| Compound | System | Functional | Remark | Result |
|---|---|---|---|---|
| amorphous SiO<sub>2</sub> surface with 4.1 OH groups per nm² | band of the Si-H stretch of SiH2 bonded to two O (2 modes per cell) at the reacting site after the step O-H* + O-SiH3* → (O)2SiH2* + H2 (earlier: SiH3(NiPr2) binds at O-H and loses NiPr2 as HNiPr2), 1.5 nm² cell | r2SCAN+rVV10 | such values missed their lab check in r2SCAN+rVV10; one small patch, and a learned potential made the glass; the product may have lower forms | harmonic wavenumber (intensity-weighted mean) 2290 cm-1; anharmonic wavenumber (Morse estimate) 2218 cm-1; harmonic wavenumber with D in place of H 1647 cm-1 |
| Si | In-O pair (In<sub>Si</sub>–O<sub>i</sub>), charge 0, Cs symmetry, local vibrational mode: the highest of 2, an asymmetric Si-O-Si stretch | r²SCAN | - | harmonic wavenumber 1071 cm-1; harmonic wavenumber (64-site cell, one k-point) 1054 cm-1; harmonic wavenumber (¹⁸O in place of ¹⁶O at the defect's O) 1023 cm-1 |